Calculated properties

Within DFT-HSE06, P substituting for Te in a sheet of InGeTe3 (4.17% P) is found to have an E$_{vac}$ − E$_{F}$ of 5.54 eV.